According to HSE06, K2PtCl3F [Amm2] has a theoretical Eg (direct) of 3.43 eV.
At the r²SCAN+rVV10 level, RbTiCl4 [Cmcm] shows a magnetic moment per atom of 0.00 μB per atom.